Calculated properties

At the HSE06 level, Ga2GeTe (space group No. 122) ((001) biaxial strain, ε = +3%) shows a calculated lowest direct band-gap energy E_dir of 0.616 eV, a strain energy per atom of 12.67 meV atom⁻¹ and a ⟨σ_∥⟩ (tension positive) of 2.422 GPa.
According to DD-RSH-CAM, InAl5N6 (space group No. 157) has a calculated lowest direct band-gap energy E_dir of 5.008 eV.